r²SCAN+rVV10 run on orthorhombic zirconium monosilicide (001) on top of rhombohedral barium hexafluorogermanate (011̄2) (remark: this method failed a lab check: work of separation) finished: work of separation = 0.66 J/m²
r²SCAN+rVV10 run on rhombohedral cadmium chloride (0001) on top of monoclinic boron carbide (010) finished: work of separation = 0.17 J/m², shortest distance across = 3.13 Å, interface dipole = -0.10 eV
r²SCAN+rVV10 run on tantalum nitride (101̄0) (P6̄2m) on top of orthorhombic AuSn₄(001) finished: work of separation = 2.36 J/m², shortest distance across = 2.32 Å, contact potential = 0.42 eV
r²SCAN+rVV10 run on cubic lithium sulfide (110) on top of tetragonal BST50(100) [perovskite (110)] finished: work of separation = 1.21 J/m², shortest distance across = 1.98 Å, interface dipole = 0.95 eV
r²SCAN+rVV10 run on tetragonal tantalum dioxide (110) on top of rhombohedral bismuth selenide (0001) (remark: this method failed a lab check: work of separation) finished: work of separation = 0.79 J/m²
r²SCAN+rVV10 run on tetragonal ditantalum boride (101) on top of cubic TiW(110) [bcc (110)] finished: work of separation = 4.93 J/m², shortest distance across = 2.32 Å, contact potential = -0.97 eV
r²SCAN+rVV10 run on tetragonal zinc phosphide (001) on top of orthorhombic InGaN₂(100) [wurtzite (11-20)] finished: work of separation = 1.51 J/m², shortest distance across = 1.73 Å, interface dipole = 0.08 eV
r²SCAN+rVV10 run on P-3m1 La2O2S(0001) on I-42d AgGaSe2(101) finished: work of separation = 0.48 J/m², shortest distance across = 1.83 Å, interface dipole = -0.71 eV
r²SCAN+rVV10 run on trigonal nickel ditelluride (0001) on top of orthorhombic Ta₃I₇(001) (remark: this method failed a lab check: work of separation) finished: work of separation = 0.18 J/m²
r²SCAN+rVV10 run on tetragonal zirconium monosulfide (001) on top of orthorhombic V₃B₄(112) finished: work of separation = 1.53 J/m², shortest distance across = 2.10 Å, contact potential = -1.42 eV
r²SCAN+rVV10 run on Fm-3m Cu(100) on P-4m2 AlGaAs2(001) [zincblende (100)] (remark: this method failed a lab check: work of separation) finished: work of separation = 1.68 J/m²
r²SCAN+rVV10 run on stannite-type Cu₂CdSnTe₄(101) on top of chalcopyrite silver gallium telluride (101) finished: work of separation = 1.06 J/m², shortest distance across = 2.59 Å, interface dipole = 0.24 eV
r²SCAN+rVV10 run on P41212 TeO2(100) on I4122 CdAs2(110) finished: work of separation = 0.76 J/m², shortest distance across = 2.19 Å, interface dipole = -0.25 eV
r²SCAN+rVV10 run on cubic indium phosphide (110) on top of hexagonal CaIn₂P₂(101̄0) finished: work of separation = 0.40 J/m², shortest distance across = 2.55 Å, interface dipole = 0.66 eV
r²SCAN+rVV10 run on silver(111)/gallium nitride (101̄0) (remark: this method failed its lab check) finished: work of separation = 1.46 J/m², work of adhesion (at most twice the metal's surface energy) = 1.46 J/m², contact angle = 80 degrees
r²SCAN+rVV10 run on R-3m BaSiF6(11-20) on Fm-3m PbF2(111) finished: work of separation = 0.60 J/m², shortest distance across = 2.52 Å, interface dipole = 0.28 eV
r²SCAN+rVV10 run on hexagonal aluminum diboride (0001) on top of hexagonal cobalt(0001) finished: work of separation = 3.89 J/m², shortest distance across = 2.01 Å, contact potential = 0.83 eV
r²SCAN+rVV10 run on orthorhombic silver copper sulfide (010) on top of orthorhombic calcium stannate (010) finished: work of separation = 0.93 J/m², shortest distance across = 2.18 Å, interface dipole = 0.70 eV
r²SCAN+rVV10 run on hexagonal titanium(101̄1) on top of orthorhombic zinc orthostannate (101) [spinel (111)] (remark: this method failed a lab check: work of separation) finished: work of separation = 3.13 J/m²
r²SCAN+rVV10 run on yttrium(0001)/V-terminated trivanadium silicide (001) finished: work of separation = 3.05 J/m², work of adhesion (at most twice the metal's surface energy) = 2.42 J/m², contact angle = 0 degrees, spacing = 1.81 Å
r²SCAN+rVV10 run on rhombohedral RbErO₂(101̄4) on top of cubic gallium antimonide (110) finished: work of separation = 0.49 J/m², shortest distance across = 1.87 Å, interface dipole = -2.21 eV
r²SCAN+rVV10 run on Pt(001) on LiNbO3(11−20) (lithium niobate structure) (remark: this method failed a lab check: a work of adhesion's change between two substrates) finished: work of separation = 1.13 J/m², work of adhesion (at most twice the metal's surface energy) = 1.13 J/m², contact angle = 123 degrees
r²SCAN+rVV10 run on bismuth(0001)/molybdenum diboride (101̄4) finished: work of separation = 1.13 J/m², work of adhesion (at most twice the metal's surface energy) = 0.62 J/m², contact angle = 0 degrees, spacing = 2.31 Å
r²SCAN+rVV10 run on Pnma YF3(010) on Fm-3m Mg2Ge(110) finished: work of separation = 0.88 J/m², shortest distance across = 1.99 Å, interface dipole = -0.74 eV
r²SCAN+rVV10 run on I4/mcm Ta2Si(211) on F-43m ZnTe(100) (remark: this method failed a lab check: work of separation) finished: work of separation = 1.79 J/m²
r²SCAN+rVV10 run on Pm-3m ThRh3(111) on Fm-3m Mg2Ge(111) (remark: this method failed a lab check: work of separation) finished: work of separation = 2.06 J/m²
r²SCAN+rVV10 run on Ag(111) on Li2O(110) (antifluorite structure) (remark: this method failed a lab check: a work of adhesion's change between two substrates) finished: work of separation = 0.87 J/m², work of adhesion (at most twice the metal's surface energy) = 0.87 J/m², contact angle = 107 degrees
r²SCAN+rVV10 run on molybdenum(110)/Si-terminated ruthenium monosilicide (111) finished: work of separation = 4.16 J/m², work of adhesion (at most twice the metal's surface energy) = 4.16 J/m², contact angle = 76 degrees, spacing = 1.85 Å
r²SCAN+rVV10 run on monoclinic CuAl(001) on top of tetragonal InGaAs₂(100) [zincblende (110)] (remark: this method failed a lab check: work of separation) finished: work of separation = 1.72 J/m²
r²SCAN+rVV10 run on hexagonal molybdenum ditelluride (0001) on top of trigonal Li₂CeN₂(0001) finished: work of separation = 0.45 J/m², shortest distance across = 3.20 Å, interface dipole = 1.43 eV
r²SCAN+rVV10 run on AgMg(110) on NbSi2(0001) (C40 structure) finished: work of separation = 2.19 J/m², work of adhesion (at most twice the metal's surface energy) = 2.18 J/m², contact angle = 0 degrees, spacing = 2.31 Å
r²SCAN+rVV10 run on gallium(010)/potassium bromide (001) (remark: this method failed a lab check: a work of adhesion's change between two substrates) finished: work of separation = 0.20 J/m², work of adhesion (at most twice the metal's surface energy) = 0.20 J/m², contact angle = 148 degrees